Compound & Symmetry & System & Method & Remark & C$_{Q}$(⁹³Nb) [MHz] & η$_{Q}$ \\
\hline
α-quartz SiO$_{2}$ & P3$_{2}$21 & Nb$_{Si}$ center, charge -1, spin 1, about C2 symmetry, nucleus: Nb with 4 O at 1.97 to 2.02 Å, part of the defect and with the most spin & HSE & not checked against measurements & -86.5 & 0.33 \\